With transition-state theory on r²SCAN+rVV10 (no better than guessing on published processes), we obtain for the initial uptake of triethylaluminium with no inhibitor on bare W(110) versus amorphous Si3N4 with 4.3 NH2 and 4.3 NH per nm² (precursor at 10 Pa) (remark: this method missed its lab check on sticking probabilities; first steps on ideal surfaces, not a film's selectivity; one patch of a glass that a learned potential made; the slab has a lower form; this approach missed its lab check on selectivity; uptake on W(110) may be too high) a lg of the substrate-to-substrate uptake rate ratio, W(110) divided by Si3N4, T = 150 °C of 0.0, a lg of the substrate-to-substrate uptake rate ratio, W(110) divided by Si3N4, T = 250 °C of 0.1 and a lg of the substrate-to-substrate uptake rate ratio, W(110) divided by Si3N4, T = 350 °C of 0.6.